{"compound": "indium gallium oxide (amorphous, 1 In per 2 Ga)", "system": "O atom (neighbours Ga at 1.83 Å (which has 4 O), In at 2.10 Å (5 O), In at 2.26 Å (5 O)), defect-free, quenched sample 4, 1 eV broadening, energy scale calibrated to ZnO's measured peak", "method": "LAK with a full core hole on r²SCAN geometries", "remark": "such values missed their lab check; a learned potential made the glass", "photon energy at which the O K-edge absorption cross section first reaches 0.25 Mb [eV]": 532.08, "E_centroid (O K-edge XAS, 528–548 eV) [eV]": 537.95, "O K-edge XANES peak energy (peak 1 of 3) [eV]": 533.5, "energy position of oxygen K-edge XANES peak 2 of 3 [eV]": 535.6, "oxygen K-edge NEXAFS peak position (3rd peak out of 3) [eV]": 544.7}